Computed values

CoNi (R-3m) | r²SCAN | ε′(633 nm) -12 | imaginary dielectric function ε_2(633 nm) 21